[r²SCAN] WO3 in P21/c, Hf on W's site (remark: this charge state isn't settled): nearest-neighbor Hf-O distance (charge state +2) = 1.92 Å, off-center displacement of Hf (charge state +2) = 0.61 Å, nearest-neighbor Hf-O distance (charge state +1) = 1.93 Å, off-center displacement of Hf (charge state +1) = 0.48 Å, nearest-neighbor Hf-O distance (charge state -2) = 1.94 Å, off-center displacement of Hf (charge state -2) = 0.03 Å